{"compound": "amorphous indium gallium zinc oxide with an atomic ratio of In:Ga:Zn = 4:2:3", "system": "O atom (bonded to 4 In; 3.74 Å from the defect) at an O vacancy holding one H (charge -1; as H on metal; the missing O was bonded to 1 In, 1 Ga and 2 Zn; nearest metals In at 1.4 Å, In at 2.1 Å, In at 2.1 Å, Zn at 3.0 Å and Ga at 3.4 Å)", "method": "LAK on r2SCAN geometries", "remark": "such values missed their lab check; a learned potential made the glass; metals trap two of the electrons, and in HSE06 such forms are almost never as stable as charge +1", "¹⁷O quadrupole coupling C_Q (eQV_zz/h) [MHz]": 1.71}